{"formula": "single cobalt adatom on Cu(100) whose surface layer is a quarter Si", "xc": "PBEsol", "remark": "the same calculation in r2SCAN+rVV10 missed its lab check on metal adatoms; the adatom is metastable, as it's lower once it enters or rearranges the surface; the added element's arrangement is assumed", "adatom adsorption energy, E_ads = E(slab+atom) − E(slab) − E(atom) [eV]": -4.047}